| Crystal | Space group | System | Method | Remark | Result |
|---|---|---|---|---|---|
| ordered In$_{0.1}$Al$_{0.9}$Sb | P1, no. 1 | - | hybrid DFT (HSE06) | - | calculated largest E$_{g}$ near the Fermi energy 1.657 eV; calculated energy of the lowest unoccupied state relative to the highest occupied state 1.657 eV |
| Zn2SnSiP4 | I-4 | - | DFT (r2SCAN) | - | lattice parameter a 5.511 Å; lattice constant c 10.90 Å |
| ordered Sr$_{0.25}$Ca$_{0.75}$Mg | P4/mmm, no. 123 | Zr$_{Ca}$ (site 1 of 3), Zr doping level: 16.7% | DFT (r2SCAN) | - | density of states within about 0.4 eV of the Fermi energy 0.809 states/eV per atom |
| VPd2Au2 | I4/mmm | (110) surface, 5.9 Å film | DFT (r2SCAN) | - | surface energy γ 1.59 J/m2 |
| Ca-La-Bi compound CaLa$_{2}$Bi$_{9}$ | P4/mmm, no. 123 | neutral V$_{La}$, 24-atom cell, chemical potentials of the pure elements | PET-OMAD-S (machine-learned potential) | doubtful: it relaxed to a cell whose proportions differ from the given one's by over 8% | E$_{f}$ 2.14 eV |
| Si$_{11}$C | P$\bar{4}$m2, no. 115 | neutral Cu$_{i}$, Si-rich case, periodic cell with 48 atoms | r²SCAN+D3(BJ)-ATM | - | E$_{f}$ 1.67 eV |
| Hf2TiSiGe | Pmc21 | - | DFT (LDA) | - | calculated band gap 0.00 eV |
| CsAsH2 | Cm | (010) surface, 5.9 Å film | SCAN+rVV10 | - | CBM depth below vacuum 1.26 eV |
| Sc$_{6}$TeO$_{12}$ | R$\bar{3}$, no. 148 | - | DFT (r2SCAN) | - | V/N 11.4 A^3/atom |
| C15 TiCo2 | Fd-3m | Cd substituting for Ti, 1 in 8 | DFT-PBEsol | - | density of states within about 0.4 eV of the Fermi energy 1.398 states/eV per atom |
| zirconium manganese antimonide (Zr$_{5}$MnSb$_{3}$) | P6$_{3}$/mcm, no. 193 | - | DFT-PBEsol | - | density of states within about 0.4 eV of the Fermi energy 0.781 states/eV per atom; spin polarization near the Fermi level -0.64 %; maximum spin magnetic moment on a single atom 1.676 Bohr magnetons |
| Zr5Ru | P4/mmm | neutral Zr vacancy (site 1 of 3), 24-atom cell | DFT-PBEsol | doubtful: the average over energy may be far from the value at the Fermi level itself, and can even change the other way | density of states within about 0.4 eV of the Fermi energy 1.122 states/eV per atom |
| V-Mo-Cr compound V$_{3}$Mo$_{2}$Cr$_{4}$ | P$\bar{3}$m1, no. 164 | (10$\bar{1}$0) face, 3.6 Å thick film | DFT (r2SCAN) | - | work function Φ 4.09 eV |
| LaBr$_{3}$ (lanthanum tribromide) | - | (0001)-cut slab, with a thickness of about 11 Å | DFT (LDA) | - | ionization potential (IP) 6.62 eV |
| ordered Sn$_{0.5}$Ge$_{0.5}$O$_{2}$(100) slab | Pmmm, no. 47 | 7.6 Å thick film | DFT (r2SCAN) | - | CBM depth below vacuum 5.85 eV |
| BaScAs | P4/nmm | Sb substituting for As, 1 in 8 | r²SCAN+SOC | - | density of states within about 0.4 eV of the Fermi energy 0.904 states/eV per atom |
| Tb-Ni-Sn compound Tb$_{2}$Ni$_{2}$Sn | P4/mbm, no. 127 | - | PBEsol+DMFT | - | largest persistent d-electron local moment in the paramagnet 0.037 Bohr magnetons; instantaneous d-shell moment (maximum over sites) 0.994 Bohr magnetons; quasiparticle mass renormalisation 1.118 |
| Ti-Nb-Co compound Ti$_{2}$NbCo | Cmmm, no. 65 | - | DFT (r2SCAN) | - | density of states within about 0.4 eV of the Fermi energy 0.988 states/eV per atom; Hill-averaged shear modulus G$_{H}$ 47.80 GPa; E$_{VRH}$ 130.5 GPa; Poisson's ratio (Hill) 0.365; aggregate compressional wave velocity V$_{P}$ 5.762 km/s; v$_{t}$ (polycrystal) 2.656 km/s |
| La$_{8}$Al$_{2}$Sb$_{2}$Se$_{3}$S | C2/m, no. 12 | - | vdW-DF2 | doubtful: it includes the strain energy of another functional's geometry | E$_{f}$ -1.39 eV per atom |
| Nb-Cu compound Nb$_{3}$Cu$_{2}$ | I4/mmm, no. 139 | (110) face, 4.6 Å thick film | DFT-PBEsol | - | surface energy γ 2.13 J/m2 |
| AgNiO2 | - | (100) film, about 10 Å thick (on the ordered crystal's own axes) | DFT (r2SCAN) | - | net magnetization 0.25 μB/atom |
| beryllium zinc tin arsenide (BeZnSn$_{2}$As$_{4}$) | I$\bar{4}$, no. 82 | - | vdW-DF3-opt2 | doubtful: it includes the strain energy of another functional's geometry | E$_{f}$ -0.16 eV per atom |
| CdZn3S2Te2 | P3m1 | (11-20) surface, 4.1 Å film | PET-MAD-S 1.6 (machine-learned potential) | - | surface energy γ 0.27 J/m2 |
| Ru-Pt-Ga compound Ru$_{3}$PtGa$_{4}$ | R$\bar{3}$m, no. 166 | - | SevenNet-l3i5 (machine-learned potential) | - | C$_{44}$ 27.28 GPa; Poisson's ratio (Hill) 0.439; aggregate compressional wave velocity V$_{P}$ 4.480 km/s; v$_{t}$ (polycrystal) 1.476 km/s; Debye temperature (elastic) 206.4 K |
| Ca6Mg2N | Fm-3m | neutral Ca vacancy, 36-atom cell, from the pure elements | PET-OMat-S (machine-learned potential) | - | E$_{f}$ 1.11 eV |
| Cd5HgS3Se3 | Cm | - | PET-OMAD-S (machine-learned potential) | - | Hill-averaged shear modulus G$_{H}$ 14.96 GPa; E$_{VRH}$ 41.14 GPa; highest zone-center phonon frequency of the computed cell 269.5 cm^-1; ΔH$_{mix}$ relative to Hg$_{2}$SSe (R3m) and Cd$_{2}$SSe (R3m) 4.511 meV atom⁻¹; Poisson's ratio (Hill) 0.375; aggregate compressional wave velocity V$_{P}$ 3.615 km/s |
| scandium nickel boride (ScNi$_{2}$B) | P3$_{2}$12, no. 153 | Pd$_{Ni}$, 1-in-18 replacement | hybrid DFT (HSE06) | - | calculated energy of the lowest unoccupied state relative to the highest occupied state 0.000 eV |
| Zr-Pd-Cu compound ZrPd$_{2}$Cu | Pmmn, no. 59 | - | MACE-MPA-0 (machine-learned potential) | - | lowest q = 0 optical phonon frequency ν$_{opt}$ (minus sign if imaginary) 90.94 cm^-1 |
| Ta-W-Mo compound TaWMo$_{4}$ | Cmmm, no. 65 | (100) face, 4.5 Å thick film | DFT-PBEsol | - | density of states within about 0.2 eV of the Fermi energy 1.086 states/eV per atom |
| Bi$_{2}$SSe$_{2}$ | - | neutral V$_{Se}$ (6-fold site) in a sheet, 35-atom supercell | GAM | doubtful | ionization potential (IP) 5.68 eV |
| Sc-Pd-Ag compound Sc$_{2}$Pd$_{2}$Ag | P4/mbm, no. 127 | (100) face, 3.7 Å thick film | HISS | doubtful | density of states within about 0.2 eV of the Fermi energy 0.659 states/eV per atom |
| Mg$_{2}$Ge$_{3}$O$_{8}$ | P6$_{3}$mc, no. 186 | Zn$_{Mg}$ (4-fold site), 1-in-4 replacement | DFT-PBEsol | - | calculated largest E$_{g}$ near the Fermi energy 2.620 eV; calculated energy of the lowest unoccupied state relative to the highest occupied state 2.620 eV |